Ta substituting for Cd in Cd2GeAs4 (space group Pnma) (1/8 substitution) was studied in LDA (remark: doubtful: it includes the strain energy of another functional's geometry), where its substitution energy equals 1.06 eV.
Ca2Pd2Cu (space group Immm) was studied in rev-vdW-DF2, where its near-Fermi-level density of states (DOS, window half-width ≈ 0.2 eV) equals 0.338 states/eV per atom.
The (10-10) surface plane of Ti3In3Al2 (space group P-62m) (12.8 Å thick) was studied in r²SCAN, where its surface formation energy equals 1.39 J/m2.
A (100) film of CaNiCN (about 9 Å thick (on the ordered crystal's own axes)) was studied in MS-B86bl, where its work function φ equals 2.65 eV.
Within HSE06, Br substituting for I (next to 2 Mg and 1 Sr) in a sheet of SrMg2I6 (1 in 18) is found to have a VBM depth below vacuum of 7.19 eV.
Within HSE06, the (010) surface plane of strontium metasilicate (SrSiO3) (space group Pna2_1) (5.6 Å thick) is found to have an electron affinity of 1.24 eV.
Within optB88-vdW, Nb8CN4 (space group P4/mmm) is found to have an enthalpy of formation of -0.97 eV per atom.
Within r²SCAN, La4Ga3Sn (space group Pmm2) is found to have a near-Fermi-level density of states (DOS, window half-width ≈ 0.4 eV) of 0.858 states/eV per atom.
The (001) surface plane of Bi5Se8 (space group F-43m) (17.9 Å thick) was studied in LDA, where its surface formation energy equals 0.22 J/m2.
Within HSE06, the (110) surface plane of IrRhAl2 (space group Fm-3m) (10.5 Å thick) (remark: doubtful: it includes the strain energy of another functional's geometry) is found to have a surface formation energy of 2.12 J/m2.
Ta2MoPd (space group P4/mmm) was studied in PBEsol, where its near-Fermi-level density of states (DOS, window half-width ≈ 0.2 eV) equals 0.813 states/eV per atom, its avg. Fermi velocity v_F equals 4.291 10⁵ m/s, its G_H equals 75.59 GPa, its isotropic Young's modulus in the Voigt–Reuss–Hill (VRH) scheme equals 204.5 GPa, its elastic constant C11 equals 345.3 GPa and its elastic constant C12 equals 189.8 GPa.
The (11-20) surface plane of KLi2AsBr6 (space group R-3) (10.0 Å thick) was studied in r²SCAN, where its theoretical minimum direct energy gap equals 2.768 eV.
Within SevenNet-l3i5 (machine-learned potential), RbKMgSnTe4 (space group I222) is found to have a polycrystalline transverse sound velocity of 1.184 km/s and a θ_D from elastic constants of 119.0 K.
La substituting for Ba in BaSF (space group C2/m) (1 in 8) was studied in r2SCAN+D3(BJ)-ATM, where its total spin magnetic moment of the cell equals 1 μ_B and its maximum spin magnetic moment on a single atom equals 0.421 μ_B.
The (0001) surface plane of Mn3Fe2Co2 (space group R-3m) (13.9 Å thick) was studied in r²SCAN, where its surface formation energy equals 2.47 J/m2.
Zn substituting for B in LiBaBO3 (space group P2_1/c) (12.5% Zn substitution) was studied in DD-RSH-CAM, where its theoretical largest spacing between adjacent energy levels near the Fermi level equals 3.956 eV, its theoretical occupied-unoccupied gap equals 3.939 eV, its total spin magnetic moment of the cell equals 1 μ_B and its maximum spin magnetic moment on a single atom equals 0.774 μ_B.
A neutral Cr vacancy in Ta4Cr3 (space group P6/mmm) (28-atom cell) was studied in r²SCAN, where its near-Fermi-level density of states (DOS, window half-width ≈ 0.4 eV) equals 0.910 states/eV per atom.
I substituting for S (site 5 of 7) in ordered Cd0.625Zn0.375S0.875Se0.125 (space group P3m1) (1/21 substitution) was studied in r2SCAN+rVV10, where its substitution energy equals 1.76 eV.
Within r²SCAN, Ca substituting for Ta in M'-YTaO4 (space group P2/c) (1 in 4) is found to have a substitution energy of 8.45 eV.
Ba2MgAu (space group R3m) was studied in HISS, where its near-Fermi-level density of states (DOS, window half-width ≈ 0.4 eV) equals 0.806 states/eV per atom.
A neutral vacancy on the Ge sublattice (site 7 of 7) in ordered Ge3.5Si2.5C (space group R3m) (pure-element reservoirs, 42-atom supercell) was studied in HSE06 (remark: doubtful: it includes the strain energy of another functional's geometry), where its E_f equals 3.11 eV.
The (110) surface plane of rock-salt ruthenium monohydride (5.6 Å thick) was studied in r²SCAN, where its surface formation energy equals 2.35 J/m2.
Within HSE06, Ni substituting for Si in LaPdGa2Si (space group C2) (1/5 substitution) is found to have a near-Fermi-level density of states (DOS, window half-width ≈ 0.4 eV) of 0.306 states/eV per atom.
Within LDA, the (110) surface plane of Zn2CdS3 (space group Cmc2_1) (17.5 Å thick) is found to have an electron affinity of 4.29 eV.
TaPt2Ni (space group Pmmn) was studied in BEEF-vdW, where its near-Fermi-level density of states (DOS, window half-width ≈ 0.4 eV) equals 0.545 states/eV per atom.
Within SevenNet-0 (machine-learned potential), In substituting for Tl (next to 3 F and 3 O) in Tl3TeO3F3 (space group R3) (1/9 substitution) is found to have a substitution energy of -0.28 eV.
Within HLE17, KIrSe2 (space group R-3m) is found to have a theoretical band-gap energy of 1.34 eV.
Be substituting for Si (site 3 of 3) in barium disilicide (BaSi2) (space group Pnma) (1/16 substitution) was studied in LDA (remark: doubtful: it includes the strain energy of another functional's geometry), where its substitution energy equals 1.95 eV.
The (11-20) surface of Sr2RhZn (space group R3m) (8.6 Å film) was studied in BLYP, where its work function φ equals 1.45 eV.
Within r²SCAN, AuAg4In (space group C2/m) is found to have a cell length a of 9.201 angstrom, a b-axis length of 4.258 angstrom, a c of 5.789 angstrom, a D_calc of 11.43 g/cm3, a ⟨d_NN⟩ of 2.876 angstrom and a β (conventional cell) of 107.8 °.
Within r²SCAN, the (100) surface plane of MgPtIn4 (space group I4/mcm) (3.4 Å thick) (remark: doubtful: the k-mesh, or the interpolation on it, may be too coarse) is found to have a work function φ of 4.00 eV.
Within BEEF-vdW, Hf2TaAg (space group Ama2) (remark: doubtful: it includes the strain energy of another functional's geometry) is found to have an enthalpy of formation of 0.16 eV per atom.